Q: What does PBEsol give for Ni/Cu(110) (single adatom) (remark: the same calculation in r2SCAN+rVV10 missed its lab check on barriers)?
A: The minimum activation energy for surface diffusion by hopping is 0.375 eV, the hopping diffusion barrier along the second easiest direction is 1.785 eV and the exchange diffusion barrier with a surface atom is 0.361 eV.